Simulation summary

pristine W(110), band of the bend of CH bonded to two C and Ru (mixed with the C-C stretch of CH bonded to two C and Ru; the highest in wavenumber of 6 such; 2 modes per cell) at the reacting site after the step RuCp2 → Ru(C5H5)* + C5H5*, slab model with a cell area of 1.1 nm² | PBEsol (remark: not checked against measurements; the product may have lower forms) | infrared intensity I⊥ (per cell, field perpendicular to the surface plane): 0.0 km/mol
α-cristobalite SiO₂(101) with a single-silanol density of 4.9 nm⁻², band of the rock of CH3 bonded to Si (the highest in wavenumber of 3 such; 3 modes per cell) at the reacting site before the step O-SiMe3* + MgCp2 → O-Mg(C5H5)* + Si(C5H5)Me3 (earlier: SiMe3(NMe2) binds at O-H and loses NMe2 as HNMe2), slab model with a cell area of 1.6 nm² | r²SCAN+rVV10 (remark: not checked against measurements) | infrared intensity I⊥ (per cell, field perpendicular to the surface plane): 33 km/mol
hydroxylated monoclinic HfO2(-111), with 2.3 terminal OH and 2.3 bridging OH per nm², band of the Zr-O stretch of OH bonded to Hf and Zr (mixed with the bend of OH bonded to Hf and Zr; one mode per cell) at the reacting site after the step O-H* + ZrCl4 → O-ZrCl3* + HCl, 1.3 nm² cell | PBEsol (remark: not checked against measurements; the product may have lower forms; less sure, as it couples to atoms that were held) | infrared intensity I⊥ (per cell, field perpendicular to the surface plane): 0.2 km/mol
otherwise H-covered Si(001)-2×1, band of the umbrella of SiH3 bonded to Si (one mode per cell) at the reacting site after the step SiH3CH3(g) → SiH3* + CH3* (at the two atoms of one dimer (bare Si and bare Si)), 2.4 nm² cell | PBEsol (remark: not checked against measurements; the product may have lower forms; rough, from few k-points) | in-plane IR intensity per cell (x + y): 130 km/mol